Computed values

Task: estimate the ωB97M-V/SMD//B3LYP-D4 with no outer waters result for the [Ga(C5H7O2)(OH)(H2O)3]⁺ cation in water (octahedral, singlet, ligand bound by 2 carbonyl O; ligand, in any protonation state: acetylacetonate).
Answer: lowest Wiberg bond order from Ga to the ligand's carbonyl O 0.44, highest Wiberg bond order from Ga to the ligand's carbonyl O 0.46, Ga–hydroxido Wiberg BO 0.66, WBI_min(Ga–OH2) 0.32 and maximum gallium–water bond order (Wiberg) 0.33